First-principles data

Crystal	Case	Functional	Theoretical bandgap [eV]	experiment
L21 ZrPd2Al	+3% biaxial strain in the (001) plane, other dimensions held	HSE06 hybrid DFT	0.00	unstrained ZrPd2Al (Heusler, Fm-3m): band gap = 0 eV (a metal, no gap)